Computed values

YSnS2I [Pnma] by hybrid DFT (HSE06) => theoretical band gap 2.5 eV
K3SbO [P1] by hybrid DFT (HSE06) => theoretical band gap 1.6 eV